Calculated properties

Crystal & Symmetry & System & Functional & Result \\
\hline
trigonal MoCoNi(11-20) surface & No. 156 & 3.9 Å slab & rev-vdW-DF2+SOC & electronic DOS in a window of about ±0.2 eV centered on the Fermi energy 1.460 states/eV per atom; maximum site-projected spin moment 1.368 μB; magnitude of the largest atomic orbital magnetic moment 0.082 μB \\
hexagonal BaZnSn(11-20) surface & No. 194 & 7.0 Å slab & r²SCAN+SOC & electronic DOS in a window of about ±0.2 eV centered on the Fermi energy 0.497 states/eV per atom \\